When the reaction Ir(MeCp)(cod)* → Ir(cyclo[C(CH2)CHCHCHCH])(cod)* + H* on Ir(211) precovered with 7.7 CO per nm² (1.82 nm² cell, cod: 1,5-cyclooctadiene) is calculated with RPBE//rev-vdW-DF2 (remark: the reactant is unbound in this method, so this means little), the barrier height from the adsorbed reactant to the transition state is 0.56 eV.
When RhCl3* → RhCl2* + Cl* on Rh(111) precovered with 11.9 H/nm² (supercell area of 1.01 nm²) is calculated with optB88-vdW//rev-vdW-DF2 (remark: the same calculation in rev-vdW-DF2 missed its lab check on clean surfaces' barriers), the barrier height from the adsorbed reactant to the transition state is 0.27 eV and the apparent activation energy relative to the gas-phase reactant is -3.48 eV.
When the reaction Ru(CH2CHCH2)2(cod)* → Ru(CH2CHCH2)2* + cod* on Ru(0001) precovered with 7.5 NH per nm² (1.59 nm² cell, cod: 1,5-cyclooctadiene) is calculated with rev-vdW-DF2 (remark: this method missed its lab check on clean surfaces' barriers; the layer has a lower arrangement that the search missed), the barrier height from the adsorbed reactant to the transition state is 2.46 eV and the apparent activation energy relative to the gas-phase reactant is 1.65 eV.